Calculated properties

| Crystal | Theory | Remark | log10(kd/s⁻¹) for desorption at 200 °C | log10(kd/s⁻¹) for desorption at 300 °C | log10(kd/s⁻¹) for desorption at 400 °C |
|---|---|---|---|---|---|
| CH3CH(CH3)NH2 adsorbed on Al-terminated Ni2Al3(10-11) | detailed balance with unit sticking on optB88-vdW//rev-vdW-DF2 | the same calculation in rev-vdW-DF2 missed its lab check on binding energies | 3.0 | 5.4 | 7.0 |